DFT results

NiSc3H4 (P4/mmm) was studied in r²SCAN, where its ρ equals 3.83 g/cm³, its formation energy ΔEcp relative to the most competing phases equals 39 meV atom⁻¹, its crystal binding energy relative to isolated atoms equals 3.90 eV per atom and its Fermi-level density of states equals 0.34 per eV per atom.